Compound & Symmetry & Case & Method & Remark & Result & lab value \\
\hline
cubic NaCa$_{4}$B$_{3}$N$_{6}$ & Im$\bar{3}$m, #229 & - & PET-OMat-S (machine-learned potential) & without LO-TO splitting & highest zone-center phonon 1739 cm⁻¹ & - \\
thortveitite (Sc$_{2}$Si$_{2}$O$_{7}$) & C2/m, #12 & uniaxial [001] strain of -0.5% & hybrid DFT (HSE06) & - & theoretical smallest direct gap 6.586 eV & - \\
monoclinic K$_{4}$AuBr$_{2}$Cl & P2/m, #10 & using the Rb$_{4}$AuBr$_{2}$Cl cell parameters & RS-DDH & - & theoretical smallest direct gap 5.264 eV & - \\
rhombohedral InGa$_{2}$B$_{2}$N$_{5}$ & R3m, #160 & at a pressure of 1.5 GPa & HISS & - & theoretical smallest direct gap 3.043 eV & - \\
hexagonal TaNbCN & P6$_{3}$mc, #186 & - & DFT (r2SCAN) & - & volume 11 Å³ per atom & - \\
orthorhombic YNiC$_{2}$ & Amm2, #38 & - & SG4 & - & density of states within about 0.2 eV of the Fermi level 0.318 states/eV per atom; mean Fermi velocity 3.523 10⁵ m/s & - \\
tetragonal TlInSeCl$_{6}$ & I$\bar{4}$, #82 & uniaxial [001] strain of -1.6% & DFT (PBEsol) & - & mean electronic relative permittivity 5.168; long-wavelength refractive index (mean over directions) 2.273 & - \\
rhombohedral Zn$_{2}$Al$_{3}$ & R$\bar{3}$m, #166 & - & DFT (PBEsol) & - & phonon-limited resistivity at 300 K 5 μΩ cm & - \\
cubic ScAgIn$_{2}$ & Fm$\bar{3}$m, #225 & - & HSE03 & - & lowest optical phonon at the zone centre (negative if imaginary) 82.34 cm⁻¹ & - \\
monoclinic Zn$_{2}$Si$_{2}$P$_{3}$Sb & C2, #5 & - & mTASK & - & hole mass (harmonic mean over directions) 0.260 m_e & - \\
β-Si3N4 & P63/m & at 6 GPa & AK13 & - & theoretical smallest direct gap 5.812 eV & Si3N4 (γ, spinel, Fd-3m) at ambient pressure: band gap 5.05 eV (direct) \\
tetragonal YCu$_{5}$As & P4/mmm, #123 & - & hybrid DFT (HSE06) & - & theoretical band gap 0.0 eV & - \\
monoclinic SiO$_{2}$ & Cc, #9 & (010) plane strained biaxially by +1.6% & PBEsol+D3 & - & theoretical band gap 5.7 eV & unstrained SiO2 (quartz, P3121): band gap 9.0 eV (approximate) \\
tetragonal In$_{3}$AuP$_{4}$ & I$\bar{4}$2m, #121 & - & DFT (r2SCAN) & - & lowest optical phonon at the zone centre (negative if imaginary) 57.22 cm⁻¹ & - \\
tetragonal ZrNb$_{2}$Si$_{2}$ & P4/mbm, #127 & - & hybrid DFT (HSE06) & without LO-TO splitting & highest zone-center phonon 464 cm⁻¹ & - \\
Pb4Sn2SeSTe4 & Cm & - & SG4 & - & volume 30 Å³ per atom & - \\